Simulation summary

When RbRaF6 [P3] is calculated with HSE06 hybrid DFT (remark: doubtful: it includes the strain energy of another functional's geometry), the energy relative to the Pm-3 order is -192.2 meV/atom.